Computed values

[SG4] Zn₄CdS₄Te (space group I4/m, No. 87): formation energy from the elements = -0.38 eV/atom
[HSE06] Ga₂Al₄P₃Sb₃ (space group P4̄m2, No. 115), -1.2% (001) biaxial strain: calculated direct gap E_g,dir = 1.143 eV, m_h* (harmonic average over directions) = 0.220 mₑ, energy difference ΔE with respect to the unstrained lattice = 2.757 meV/atom, half-trace of the in-plane stress tensor (compression negative) = -1.425 GPa